Simulation summary

Formula; System; Theory; Remark; Result
a free-standing (001) film of 6 cation layers cut from monoclinic (P21/c) ZrO2; 2×1 cell, bare, doped with 1 Ba for Zr and 1 O vacancy per 54 Å² cell, dopants in the middle layers; r2SCAN+rVV10; "not checked against measurements; the doped film is only metastable"; "Ba incorporation energy per Ba (rock-salt BaO in, monoclinic ZrO₂ out) 1.362 eV per Ba; size of the change in the vacuum-level discontinuity caused by doping 0.63 eV"
a free-standing (001) film of 6 cation layers cut from monoclinic (P21/c) HfO2; 2×1 cell, bare, doped with 1 Ba for Hf and 1 O vacancy per 53 Å² cell, dopants in the outermost cation layer; PBEsol on r2SCAN+rVV10 geometries; "not checked against measurements; includes a lasting rearrangement of the host"; "Ba incorporation energy per Ba (rock-salt BaO in, monoclinic HfO₂ out) -1.797 eV per Ba; Δ(E_vac,near − E_vac,far) on doping (faces near to and far from the dopants) -1.78 eV"